PBE0-D3(BJ) run on gaseous TeBr2 finished: Te-Br distance (centre to ligand) = 2.474 Å, intrinsic atomic orbital charge on the central Te = 0.43 e, Bader charge on the central Te = 0.67 e